[rev-vdW-DF2] reaction Ru(Me-amd)* + O* → Ru(CH3NC(CH3)NCH2)* + OH* on Ru(10-15), Me-amd: N,N'-dimethylacetamidinate: C-H distance in the transition state (breaking bond) = 1.42 Å, H-O distance in the transition state (forming bond) = 1.29 Å, magnitude of the transition state's imaginary frequency (rigid slab) = 1457 cm-1, net Bader charge on the adsorbate in the transition state = -0.86 e, zero-point correction to the forward barrier = -0.16 eV